DFT results

Q: What does GGA-PBEsol give for half-Heusler MgAuSn?
A: The phonon-limited resistivity at 300 K is 7.3 μΩ cm.

Q: What does r²SCAN give for TaRhNi$_{2}$ (No. 123)?
A: The phonon-limited resistivity at 300 K is 10.8 μΩ cm.

Task: estimate the r²SCAN result for Mg$_{2}$LaAs$_{2}$ (No. 164).
Answer: phonon-limited resistivity at 300 K 65.8 μΩ cm

Task: estimate the GGA-PBEsol result for Ti2TaSn (P4/mmm).
Answer: phonon-limited resistivity at 300 K 29.5 μΩ cm

Task: estimate the r²SCAN result for MgAuIn (No. 216).
Answer: phonon-limited resistivity at 300 K 6.1 μΩ cm

Task: estimate the GGA-PBEsol result for SrMgLa$_{2}$ (No. 225).
Answer: phonon-limited resistivity at 300 K 119.1 μΩ cm

Task: estimate the r²SCAN result for Y$_{2}$RuNi (No. 123).
Answer: phonon-limited resistivity at 300 K 8.6 μΩ cm

Q: What does r²SCAN give for ZrTaIr$_{2}$ (No. 6)?
A: The phonon-limited resistivity at 300 K is 25.5 μΩ cm.

Task: estimate the GGA-PBEsol result for Ta$_{4}$ON (No. 119) (same cell size and shape as Ta$_{4}$CN).
Answer: phonon-limited resistivity at 300 K 30.3 μΩ cm

Task: estimate the GGA-PBEsol result for Ag$_{2}$CuAl (No. 44) (same cell size and shape as Ag$_{2}$CuIn).
Answer: phonon-limited resistivity at 300 K 9.2 μΩ cm

Q: What does r²SCAN give for La3Te2S (P-3m1)?
A: The phonon-limited resistivity at 300 K is 45.9 μΩ cm.

Q: What does r²SCAN give for Sc3CuGa2AlGe2 (Amm2)?
A: The phonon-limited resistivity at 300 K is 35.9 μΩ cm.

Task: estimate the r²SCAN result for Ta2Mo3VC3 (P3m1).
Answer: phonon-limited resistivity at 300 K 32.2 μΩ cm

Task: estimate the r²SCAN result for Y$_{3}$AsS$_{2}$ (No. 164) (same cell size and shape as Sc$_{3}$AsS$_{2}$).
Answer: phonon-limited resistivity at 300 K 14.3 μΩ cm

Q: What does r²SCAN give for HfWB$_{2}$ (No. 38)?
A: The phonon-limited resistivity at 300 K is 16.4 μΩ cm.

Q: What does GGA-PBEsol give for InAuNiSn (No. 156) ((11-20) in-plane biaxial strain of +0.75%)?
A: The phonon-limited resistivity at 300 K is 8.7 μΩ cm.

Task: estimate the GGA-PBEsol result for Hf$_{2}$Zr$_{2}$CN (No. 65).
Answer: phonon-limited resistivity at 300 K 24.3 μΩ cm

Q: What does GGA-PBEsol give for PtAu$_{2}$ (No. 139)?
A: The phonon-limited resistivity at 300 K is 3.2 μΩ cm.

Q: What does GGA-PBEsol give for SrPtAl$_{2}$Si (No. 107)?
A: The phonon-limited resistivity at 300 K is 17.1 μΩ cm.

Task: estimate the GGA-PBEsol result for ZrCu$_{3}$S$_{4}$ (No. 215).
Answer: phonon-limited resistivity at 300 K 111.6 μΩ cm

Q: What does r²SCAN give for ZrNiSi2 (P4mm)?
A: The phonon-limited resistivity at 300 K is 24.8 μΩ cm.

Q: What does r²SCAN give for YScCTe (P-6m2) (remark: doubtful)?
A: The phonon-limited resistivity at 300 K is 82.4 μΩ cm.

Task: estimate the GGA-PBEsol result for HfNi$_{6}$Sb (No. 123).
Answer: phonon-limited resistivity at 300 K 29.3 μΩ cm

Task: estimate the GGA-PBEsol result for ordered Hf$_{0.75}$Zr$_{0.25}$C (No. 187).
Answer: phonon-limited resistivity at 300 K 12.6 μΩ cm